Crystal	Symmetry	System	Functional	Theoretical E_gap [eV]	measured
monoclinic SnSiO4	P2	(100) biaxial strain, ε = +1.2%	HSE06@PBE	3.99	-
rock-salt ScN	Fm-3m	-0.75% biaxial strain in the (001) plane	hybrid DFT (HSE06)	0.87	unstrained ScN (Fm-3m): band gap 0.9 eV
orthorhombic Lu2Ni3Si5	Ibam	uniaxial strain ∥ [010]: +1%	DFT (r2SCAN)	0.00	-
trigonal Ga2AlAs3	P3m1	-	rSCAN	1.13	-
MgSn3O4	-	sheet	PBEsol+U	2.61	-
monoclinic In3AlAs4	Pm	-	SCAN	0.15	-
fluorite CaF2	-	+2% equibiaxial strain in (001), other strain components zero	DFT-PBEsol	6.90	unstrained CaF2 (Fm-3m): band gap 12.0 eV (298 K)
Sn3GeO4	Cm	-	HSE06@PBE	2.15	-
GaN	-	in the unit cell of AlN	DFT-PBEsol	2.45	unstrained GaN (wurtzite, P63mc): band gap 3.42 eV
GeGa2Te4	R-3m	-1.5% uniaxial strain along [0001]	optB86b-vdW	0.00	-
Sb2S3	Pnma	-	PBE0	2.47	band gap 1.7 eV (antimonite)
tetragonal TaZr2NbO8	P-4m2	under 5 GPa	DFT-PBE	0.00	-